Simulation summary

According to r2SCAN meta-GGA, Sc4GeTe2S (P2/m) has a worst-axis ρ$_{0λ}$ of 52.3 ×10⁻¹⁶ Ω m².

At the r2SCAN meta-GGA level, Mo1 O6 Sr2 Zn1 (I4/m) shows a n(Zn 3d) per atom summed over filled states of 9.9, a band center ε_3d − E$_{VBM}$ of occupied Zn states of -4.13 eV, a n(Mo 4d) per atom summed over filled states of 3.4, a band center ε_4d − E$_{VBM}$ of occupied Mo states of -4.39 eV, a n(O 2p) per atom summed over filled states of 5.1 and a band center ε_2p − E$_{VBM}$ of occupied O states of -2.25 eV.

At the r2SCAN meta-GGA level, Pb1 Pd1 Y1 (P$\bar{6}$2m) shows a main component V$_{zz}$ of the EFG tensor at Y of -2.56 ×10²¹ V/m², an asymmetry parameter η of the Y EFG tensor of 0.17, a main component V$_{zz}$ of the EFG tensor at Pb of -20.7 ×10²¹ V/m² and an asymmetry parameter η of the Pb EFG tensor of 0.23.

According to r2SCAN meta-GGA, Fe1 Si2 Ti1 (Pbam) has a n(Ti 3d) per atom summed over filled states of 3.1, a mean energy of the filled titanium 3d states measured from the Fermi level of -2.26 eV, a n(Fe 3d) per atom summed over filled states of 7.0, a mean energy of the filled iron 3d states measured from the Fermi level of -2.58 eV, a n(Si 3p) per atom summed over filled states of 2.9 and a mean energy of the filled silicon 3p states measured from the Fermi level of -4.34 eV.

At the r2SCAN meta-GGA level, Mg1 Zn5 Zr4 (P4/mmm) shows an Im ε$_{inter}$ at ħω = 3 eV of 15 and an Im ε$_{inter}$ at ħω = 5 eV of 7.4.

At the r2SCAN meta-GGA level, Ga2 Rh3 Zn1 (P$\bar{3}$m1) shows a real part of the dielectric function at 633 nm of 3.1 and an ε$_2$ at 633 nm of 17.

At the r2SCAN meta-GGA level, Rh1 Zn5 (P$\bar{6}$2m) shows a L* (CIELAB colour) of 78, a redness (a*) of 6, a CIELAB b* of 8 and a CIELAB chroma of 10.

At the r2SCAN+rVV10 level, Pt1 Se2 Te3 Y6 (C2/m) shows a main component V$_{zz}$ of the EFG tensor at Se of -0.73 ×10²¹ V/m² and an asymmetry parameter η of the Se EFG tensor of 0.50.